Computed values

PET-MAD-S 1.6 (machine-learned potential) run on CaLaInSn (space group Amm2) finished: lowest q = 0 optical phonon frequency ν_opt (minus sign if imaginary) = 57.64 cm^-1
DFT (r2SCAN) run on ZrTi3Co2Ge2 (space group Pm, monoclinic) finished: formation enthalpy = -0.52 eV per atom
DFT (PBEsol) run on YSeF (space group C2/m, monoclinic) finished: calculated direct band gap = 2.325 eV
HSE06+D3(BJ) run on Se (space group C222_1, orthorhombic), +0.5% [100] uniaxial strain finished: calculated band gap = 1.63 eV; vs experimental value: unstrained Se (P3121): band gap = 1.8 eV (298 K)
hybrid DFT (HSE06) run on Ti3Ir (space group Immm, orthorhombic) (remark: without LO-TO splitting) finished: highest phonon wavenumber at q = 0 (without LO–TO splitting) = 303 cm^-1
DFT (r2SCAN) run on Sc3BiO7 (space group Cmcm, orthorhombic) finished: directionally averaged hole effective mass (harmonic mean) = 1.389 m_e
CHGNet 0.3.0 (machine-learned potential) run on KUCuS3 (space group Cmcm), +1.5% uniaxial strain along [001], other dimensions held finished: total energy per atom referenced to zero strain = 0.923 meV/atom, uniaxial stress (tension positive) = 0.811 GPa
DFT-LDA run on Zr5TeS3 (space group Cm, monoclinic) (remark: doubtful: it includes the strain energy of another functional's geometry) finished: formation enthalpy = -1.38 eV per atom
DFT (r2SCAN) run on ZnCdTe2 (space group P-4m2), -1.5% uniaxial strain along [110] finished: mean lateral strain ε_lat = 0.571 %
hybrid DFT (HSE06) run on Pb7SnSe8 (space group Fm-3m, cubic), (001) in-plane biaxial strain of +0.5% finished: calculated direct band gap = 0.391 eV, total energy per atom referenced to zero strain = 0.566 meV/atom, ⟨σ_∥⟩ (tension positive) = 0.659 GPa
hybrid DFT (HSE06) run on triclinic Mg2V2O7, (001) in-plane biaxial strain of +1.5% (remark: doubtful) finished: directionally averaged hole effective mass (harmonic mean) = 2.598 m_e
DFT (PBEsol) run on CdNi5 (space group Cmmm, orthorhombic) finished: density of states N(E) averaged over approximately E_F ± 0.2 eV = 1.458 states/eV per atom, spin polarisation near the Fermi level = -67.82 %, highest spin moment of any atom = 0.461 μB, E_MCA (positive: easy axis, negative: easy plane) = -0.014 meV/atom, magnetocrystalline anisotropy energy per unit volume (positive values favor an easy axis) = -0.188 MJ/m³, orbital magnetic moment of the most magnetic element = 0.036 μB